Computed values

| compound | space group | functional | magnetic moment on the chromium atom [μ_B] | magnetic moment on the sulfur atom [μ_B] |
|---|---|---|---|---|
| CrCu4S4 | I-42m | r2SCAN meta-GGA | 2.19 | -0.04 |